Simulation summary

With HSE06, we obtain for a Nb dopant on an Al site (Nb_Al) in A15 AlV3 (1-in-8 replacement) a D(E) averaged from about 0.4 eV below to about 0.4 eV above E_F of 0.989 states/eV per atom.
With r²SCAN, we obtain for a neutral Ru vacancy (V_Ru) (next to 2 Nb and 6 Ti) in Ru6NbTa2Ti3 (P4mm, no. 99) (periodic cell with 24 atoms) a D(E) averaged from about 0.4 eV below to about 0.4 eV above E_F of 0.678 states/eV per atom.
With r²SCAN, we obtain for a neutral Pt vacancy (V_Pt) in PdPtHfSc (F-43m, no. 216) (periodic cell with 32 atoms) a D(E) averaged from about 0.4 eV below to about 0.4 eV above E_F of 0.789 states/eV per atom.
With HSE06, we obtain for a neutral Ga vacancy (V_Ga) (next to 1 Ga, 2 Ir and 2 Rh) in Ga4Rh3IrLa2 (P-4m2, no. 115) (periodic cell with 30 atoms) a D(E) averaged from about 0.4 eV below to about 0.4 eV above E_F of 0.404 states/eV per atom.
With SCAN+rVV10, we obtain for a Hf dopant on a Bi site (Hf_Bi) in anti-ThCr2Si2-type BiLa2O2 (20% Hf substitution) a D(E) averaged from about 0.4 eV below to about 0.4 eV above E_F of 0.192 states/eV per atom.
With LDA, we obtain for a Ge dopant on an Al site (Ge_Al) (12-fold site) in Al8Fe4U (C2/m, no. 12) (1-in-16 replacement) a D(E) averaged from about 0.4 eV below to about 0.4 eV above E_F of 1.044 states/eV per atom, a spin polarization near E_F of 22.10 %, a total spin moment m_s of the cell of 11.84 μB and a maximum atom-resolved spin moment of 1.257 μB.
Calculations on Y6CaSe8 (Fm-3m, no. 225) with LDA yield a D(E) averaged from about 0.4 eV below to about 0.4 eV above E_F of 0.285 states/eV per atom.
Calculations on NiFe3Zr2 (P6_3/mmc, no. 194) with PBEsol (remark: doubtful) yield a D(E) averaged from about 0.4 eV below to about 0.4 eV above E_F of 1.050 states/eV per atom and a maximum atom-resolved spin moment of 1.417 μB.
Calculations on ZnRh2Ta (I4/mmm, no. 139) with PBEsol yield a D(E) averaged from about 0.4 eV below to about 0.4 eV above E_F of 0.329 states/eV per atom.
With rVV10, we obtain for a neutral Hf-on-Ti antisite in Hf2TiTe6 (R-3) (36-atom cell) a D(E) averaged from about 0.4 eV below to about 0.4 eV above E_F of 0.400 states/eV per atom.
With r²SCAN, we obtain for a neutral Ti vacancy (7-fold site) in Ti5Te8 (C2/m) (26-atom cell) a D(E) averaged from about 0.4 eV below to about 0.4 eV above E_F of 0.618 states/eV per atom.
With PBEsol, we obtain for Zr2Ge3SiN8 (Imm2, no. 44) a D(E) averaged from about 0.4 eV below to about 0.4 eV above E_F of 0.063 states/eV per atom.
Calculations on PuOF (P4/nmm) with PBEsol (remark: doubtful) yield a D(E) averaged from about 0.4 eV below to about 0.4 eV above E_F of 1.584 states/eV per atom and a spin polarization near E_F of 100 %.
Calculations on a neutral Pd antisite on the Se site (Pd_Se) (next to 3 Pd) in SnPd2Te3Se3 (Cm, no. 8) (periodic cell with 27 atoms) with r²SCAN (remark: doubtful) yield a D(E) averaged from about 0.4 eV below to about 0.4 eV above E_F of 0.413 states/eV per atom.
Calculations on Ga substituting for Al (next to 6 Al and 4 Ni) in CaNi5Al7 (C2) (1 in 14) with r²SCAN yield a D(E) averaged from about 0.4 eV below to about 0.4 eV above E_F of 0.450 states/eV per atom.
With optPBE-vdW, we obtain for In3Ni (P4_2/mnm, no. 136) a D(E) averaged from about 0.4 eV below to about 0.4 eV above E_F of 0.488 states/eV per atom.
With PBEsol, we obtain for a neutral In vacancy (10-fold site) in AgIn3 (Pm-3m) (24-atom cell) (remark: doubtful) a D(E) averaged from about 0.4 eV below to about 0.4 eV above E_F of 0.390 states/eV per atom.
With LDA, we obtain for a neutral Sb vacancy (V_Sb) (5-fold site) in ZnTi2Sb3 (P-4m2, no. 115) (periodic cell with 24 atoms) a D(E) averaged from about 0.4 eV below to about 0.4 eV above E_F of 0.745 states/eV per atom.
With HSEsol, we obtain for a Cr dopant on a vanadium site (Cr_V) (site 4 of 4) in RuV15 (Pm-3m, no. 221) (1-in-30 replacement) a D(E) averaged from about 0.4 eV below to about 0.4 eV above E_F of 1.104 states/eV per atom.
With vdW-DF-cx, we obtain for GaAg2S3 (Cc, no. 9) a D(E) averaged from about 0.4 eV below to about 0.4 eV above E_F of 0.522 states/eV per atom.
Calculations on a Hf dopant on a Sc site (Hf_Sc) in CrB-type scandium monosilicide (1-in-14 replacement) with AM05 yield a D(E) averaged from about 0.4 eV below to about 0.4 eV above E_F of 0.522 states/eV per atom.
With r²SCAN, we obtain for a Fe dopant on a Co site (Fe_Co) in CoMoTiHf (F-43m, no. 216) (1-in-8 replacement) (remark: doubtful: the cells may be in different spin or electronic states, so their differences needn't come from the stated change) a D(E) averaged from about 0.4 eV below to about 0.4 eV above E_F of 0.778 states/eV per atom.
With PBEsol, we obtain for a neutral Sn-on-Co antisite (9-fold site) in HfCoSn (P-62c) (36-atom cell) a D(E) averaged from about 0.4 eV below to about 0.4 eV above E_F of 0.517 states/eV per atom.
With r²SCAN, we obtain for a neutral Ti vacancy (V_Ti) in SnNb2Ti (P4_2/mmc, no. 131) (periodic cell with 32 atoms) (remark: doubtful: the average over energy may be far from the value at the Fermi level itself, and can even change the other way) a D(E) averaged from about 0.4 eV below to about 0.4 eV above E_F of 1.095 states/eV per atom.
With r²SCAN+rVV10, we obtain for a Pb dopant on a Ge site (Pb_Ge) in Fe3Ge (Pm-3m, no. 221) (1-in-8 replacement) a D(E) averaged from about 0.4 eV below to about 0.4 eV above E_F of 0.462 states/eV per atom, a spin polarization near E_F of -9.40 %, a total spin moment m_s of the cell of 62.82 μB and a maximum atom-resolved spin moment of 2.758 μB.
Calculations on AgS2 (Fmmm) with MS1 yield a D(E) averaged from about 0.4 eV below to about 0.4 eV above E_F of 0.129 states/eV per atom.
With MS-PBEl, we obtain for Pd6AuSn12 (R-3) (remark: doubtful) a D(E) averaged from about 0.4 eV below to about 0.4 eV above E_F of 0.469 states/eV per atom.
With r²SCAN, we obtain for Ti2NbVPt12 (I4/mmm) a D(E) averaged from about 0.4 eV below to about 0.4 eV above E_F of 0.585 states/eV per atom, a spin polarization near E_F of 30.52 %, a maximum atom-resolved spin moment of 2.017 μB and an enthalpy of mixing ΔH_mix from the P4/mmm end members TiVPt6 and TiNbPt6 of -22.72 meV atom⁻¹.
Calculations on InAu2Sb (P-6m2) with WC yield a D(E) averaged from about 0.4 eV below to about 0.4 eV above E_F of 0.361 states/eV per atom.
With MS2, we obtain for fluorite-type Sn2Pt a D(E) averaged from about 0.4 eV below to about 0.4 eV above E_F of 0.358 states/eV per atom.
Calculations on a Pb dopant on a Sn site (Pb_Sn) in SnAgMn2Se4 (I-42m, no. 121) (1-in-4 replacement) with r²SCAN yield a D(E) averaged from about 0.4 eV below to about 0.4 eV above E_F of 0.193 states/eV per atom, a total spin moment m_s of the cell of 0.000 μB and a maximum atom-resolved spin moment of 4.316 μB.
With r²SCAN, we obtain for a neutral Ge antisite on the Rh site (Ge_Rh) in RhYGe (Pnma, no. 62) (periodic cell with 24 atoms) a D(E) averaged from about 0.4 eV below to about 0.4 eV above E_F of 0.508 states/eV per atom.